{"compound": "Zr3Ru3Ge2Si", "space_group": "P-62m", "method": "r2SCAN", "ΔHf [eV per atom]": -0.94}